Calculated properties

RhSi (Pnma), interstitial Cl, most stable site, Cl takes a site of Si and pushes that atom out, Cl next to 4 Rh and 3 Si, host Si displaced off the lattice sites / DFT (r2SCAN) (remark: rough, from a coarse k-mesh) / relaxation volume 20.9 Å3
amorphous 2:1:2 indium-gallium-zinc oxide, O atom (neighbours Zn at 2.05 Å (which has 4 O), In at 2.10 Å (4 O), In at 2.15 Å (6 O), In at 2.17 Å (4 O); 2.68 Å from the defect) at an O vacancy with one H 2.2 Å away (charge -1; as H on metal; the missing O was bonded to 3 In and 1 Ga; the metals nearest to the vacant site are Ga at 1.6 Å, In at 2.2 Å, In at 2.5 Å, In at 2.5 Å and Ga at 3.4 Å) / LAK ΔSCF on r2SCAN geometries (remark: not checked against measurements; a learned potential made the glass; it may ionize in a larger cell; metals trap two of the electrons, and in HSE06 such forms are almost never as stable as charge +1; without the cell's charged background, about 0.2 eV higher per unit of positive charge) / ΔE$_{B}$(O 1s) with respect to the pristine-film O average 0.72 eV
amorphous 1:2:1 indium-gallium-zinc oxide, O atom (bonded to 2 Ga and 1 Zn; to 2 Ga and 2 Zn without the defect; 2.82 Å from the defect) at an O vacancy holding one H (charge -1; as H on metal; the missing O was bonded to 1 In, 1 Ga and 1 Zn; nearest metals Ga at 1.6 Å, Zn at 1.7 Å, In at 2.5 Å, Zn at 3.2 Å and Ga at 3.2 Å) / HSE06 on r2SCAN geometries (remark: such values missed their lab check; a learned potential made the glass; metals trap two of the electrons, and in HSE06 such forms are almost never as stable as charge +1) / ¹⁷O QCC (C_Q) 4.76 MHz
amorphous indium zinc oxide with an atomic In:Zn ratio of 2:1, In atom (bonded to 6 O at 2.10 to 2.30 Å) (the higher in coupling of 2 such), melt-quench model no. 3, without defects / LAK on r2SCAN geometries (remark: such values missed their lab check, which had only other elements; a learned potential made the glass) / quadrupole coupling constant C_Q of ¹¹⁵In 161 MHz
OH-terminated α-cristobalite SiO$_{2}$(101) with 4.9 OH nm⁻² as single silanols, reaction O-Ta(OEt)4* + H2O → O-Ta(OH)(OEt)3* + EtOH (co-reactant's ligand exchange; following O-H* + Ta(OEt)5 → O-Ta(OEt)4* + EtOH; the grafted Ta is bonded to one O and one OH of the surface), in-plane supercell area of 1.63 nm² / HSE06-D3(BJ)//r2SCAN+rVV10 / lowest unoccupied orbital energy of the slab on the vacuum scale after the step, once any gaseous product has left -1.19 eV
antipolar orthorhombic (Pbca) ZrO2 with S on 3.12% of the anion sites, variable-cell relaxation to zero stress, Zr$_{32}$O$_{62}$S$_{2}$ supercell / r2SCAN+rVV10 (remark: not checked against measurements) / energy difference from the polar Pca2_1 phase, E − E(Pca2_1) -20.7 meV per formula unit
clean bixbyite-type In$_{2}$O$_{3}$(111), etch step *OH + *OH → *O + H2O(g) (H2O forming from OH and a neighbouring OH; once the site has reacted with 2 HF), simulation cell of 1.78 nm² / r2SCAN+rVV10 (remark: not checked against measurements; a better way to the gas may need less; the initial surface may have a lower form) / overall activation barrier including desorption (largest uphill energy difference from any state to a later one) 2.84 eV
N substituting for O at the (110) twin boundary in monoclinic HfO2, charge -1, one solute atom per 1.15 nm² / DD-PBE0 (remark: not checked against measurements; no finite-size charge correction) / ΔE$_{seg}$ for the lowest-energy segregation site, bulk HfO$_{2}$ substitutional reference (negative = attractive) -0.04 eV
Ni interstitial in a-GeO$_{2}$, E$_{F}$ = (E$_{VBM}$ + E$_{CBM}$)/2 / r2SCAN+rVV10 on r2SCAN geometries (remark: not checked against measurements; a learned potential made the glass) / q of the most stable charge state 2 e
the reaction Mo(CH2CHCH2)Cp(CO)2* → Mo(cyclo[CCHCHCHCH])(CH2CHCH2)(CO)2* + H* on Mo(110) precovered with 9.1 NH per nm², 1.75 nm² cell / RPBE//rev-vdW-DF2 (remark: the layer has a lower arrangement that the search missed; the barrier may be too high, as the path starts above the reactants' lowest state; the layer rearranges into a higher form than its reference, and a lower one may exist; the reactant is unbound in this method, so this means little) / forward barrier E$_{a}$,fwd, referenced to the adsorbed reactant 2.86 eV
wurtzite zinc monoxide, substitutional N impurity at the O site neighboring a Li interstitial, charge 0, Cs symmetry, local vibrational mode: the 4th highest of 6 / DFT (r2SCAN) (remark: its lab check passed, but had no case like this; may lie within the host's longitudinal optical band) / ω$_{harm}$ 595 cm⁻¹ / harmonic vibrational frequency with the defect's ¹⁴N replaced by ¹⁵N 593 cm⁻¹ / harmonic vibrational wavenumber after ⁷Li → ⁶Li substitution of the defect Li atom 614 cm⁻¹
the gas-phase protolysis VCl4 + (CH3)3CNH2 → V((CH3)3CNH)Cl3 + HCl / ωB97X-D3(BJ) / entropy change of the reaction at 298 K and 1 bar -10.0 J/(mol K) / change in zero-point energy on reaction -12.6 kJ mol⁻¹
amorphous Hf$_{2}$Si$_{2}$O$_{5}$N$_{2}$ network, reaction Si-N + HCl → Si-Cl + H-N of one molecule with one Si-N bond, minimum over the sampled bonds of this type / r2SCAN on r2SCAN+rVV10 geometries (remark: barely checked against measurements; a learned potential made the glass; probably about 0.2 eV too low, to judge by coupled cluster on molecules; the search is unsure in glasses with a metal; the molecule may have easier ways to react; the attacked bond doesn't fully break) / energy of the transition state with respect to the separated reactants (free molecule and glass) 1.13 eV
single Zr-for-Co substitution in the top atomic plane of a ferromagnetic Co(0001) slab / BEEF-vdW on rescaled rev-vdW-DF2 geometries (remark: the same calculation in rev-vdW-DF2 missed its lab check on pure metals) / substitution energy of Zr for Co relative to solid Zr and ferromagnetic bulk Co -0.59 eV / energy of segregation from the corresponding site 4.0 Å deep to this site (negative if favorable) -0.93 eV
the aqueous cleavage of the Sn-O bond of Sn(OH)3-OZn(OH)(H2O)2 (a cluster model of an oxide of In, Ga, Zn or Sn, such as IGZO or ITO) by acid hydrolysis with H3O⁺, 3 further explicit waters, etchant at 1 mol/L, hydrolysis / LC-ωPBE-D3(BJ)/SMD//B3LYP-D4 (remark: this method missed its lab check; the change with temperature is unreliable; the metal has fewer neighbors than in many solids, so may react far more easily than its film; the metal may hold too few waters; ωB97M-V's barriers on metals are below measured ones; forms with a further bridge, which can be much lower, were left out) / per-bond log10 TST rate (rate in s⁻¹) for 1 M etchant at T = 80 °C 5.3 / per-bond log10 TST rate (rate in s⁻¹) for 1 M etchant at T = 160 °C 6.5
the gas-phase abstraction TiCl4 + GeH3 → TiCl3 + GeH3Cl / collision-limit rate theory on CCSD(T)//ωB97X-D3(BJ) (remark: not checked against measurements; no saddle was found, and the real rate may be far lower) / log10 rate constant (upper bound, cm3 molecule-1 s-1, 100 °C, high-P limit) -9.5 / log10 rate constant (upper bound, cm3 molecule-1 s-1, 200 °C, high-P limit) -9.5 / log10 rate constant (upper bound, cm3 molecule-1 s-1, 300 °C, high-P limit) -9.4 / log10 rate constant (upper bound, cm3 molecule-1 s-1, 400 °C, high-P limit) -9.4
otherwise clean Si(001)-(2×1) surface, reaction I* + H* → HI(g) (recombinative desorption) at facing atoms of two dimer rows (Si-I and Ge-H), A = 2.36 nm² per surface cell / r2SCAN+rVV10 (remark: a state with two lone dangling bonds may have a lower, spin-polarized form) / ZPE correction to the reaction energy, with separated products as the final state -0.10 eV
amorphous gallium zinc oxide with an atomic Ga:Zn ratio of 1:1, O atom (bonded to 2 Ga and 1 Zn; 2.90 Å from the defect) at an O vacancy holding one H (charge +1; as H on metal; the missing O was bonded to 3 Ga; nearest metals Ga at 1.9 Å, Ga at 2.4 Å, Ga at 2.8 Å, Zn at 2.9 Å and Zn at 3.4 Å) / LAK on r2SCAN geometries (remark: such values missed their lab check; a learned potential made the glass) / ¹⁷O QCC (C_Q) 4.38 MHz
baddeleyite (zirconium(IV) oxide), substitutional Cl impurity at the O site neighboring a H interstitial, charge -1, spin 1/2, on the O site with 3 Zr at a mean 2.09 Å, about C1 symmetry, nucleus: O with 4 Zr at 2.12 to 2.27 Å, 2.12 Å from the atom with the most spin / PBEsol on HSE06 geometries / ¹⁷O Fermi contact term 2.08 MHz / anisotropic ¹⁷O hyperfine coupling constant b (A∥ = a + 2b) -5.30 MHz / ¹⁷O quadrupolar coupling constant C$_{Q}$ -0.40 MHz / net spin within the atom's Voronoi cell 0.057 electrons
zinc-blende gallium monoarsenide (F$\bar{4}$3m), substitutional Te impurity at the As site neighboring a Ga vacancy, most favourable atomic arrangement for each defect charge / DFT (r2SCAN) (remark: the spin is unsure) / (0/-) acceptor level above the valence band 0.15 eV / pressure coefficient of ε(0/-1) − E$_{V}$ -7 meV/GPa / pressure coefficient of E$_{C}$ − ε(0/-1) 118 meV/GPa
2H-tungsten(IV) sulfide, substitutional N impurity at the S site neighboring a substitutional Ta impurity at the W site, 2H polytype, at the measured lattice, charge 0, Cs symmetry, local vibrational mode: the highest of 4 / DFT (r2SCAN) / ω$_{harm}$ 633 cm⁻¹ / harmonic vibrational frequency with the defect's ¹⁴N replaced by ¹⁵N 613 cm⁻¹
titanium disilicide (Cmcm), substitutional Rh impurity at the Si site, most favorable crystallographically distinct site / optB86b-vdW on r2SCAN geometries (remark: not checked against measurements) / solution energy of Rh relative to bulk Rh and bulk Si -0.69 eV
surface step WBr5* + Si* → WBr4* + SiBr* on the Si-terminated tetragonal WSi2(112) surface carrying 14.5 preadsorbed Si per nm², 1.24 nm² cell / harmonic transition-state theory on rev-vdW-DF2 (remark: this method missed its lab check on clean surfaces' barriers; it may split as it lands; the surface itself rearranges; the search may have missed a lower arrangement of the layer; only an estimate, as no saddle converged; may be too fast, as any rise to the separated fragments isn't counted) / log10 of the forward rate coefficient in s⁻¹ per surface site at 200 °C, for unit coverages of the reactants -3.3 / log10 of the forward rate coefficient in s⁻¹ per surface site at 300 °C, for unit coverages of the reactants -0.5 / log10 of the forward rate coefficient in s⁻¹ per surface site at 400 °C, for unit coverages of the reactants 1.5
slab model of the tetragonal HfO$_{2}$ (101) surface (P42/nmc, free-standing, 6 cation layers), indexed on a 3.6 × 3.6 × 5.2 Å cell, with 2 H2O taken up on each face, doped with 1 Si for Hf per 45 Å² cell, dopants in the outermost cation layer at the face with the lower vacuum level before doping / PBEsol on r2SCAN+rVV10 geometries (remark: not checked against measurements; includes the doped film's leaving its phase) / Si solution energy E$_{sol}$ (α-cristobalite as source, monoclinic HfO$_{2}$ as by-product) 0.184 eV per Si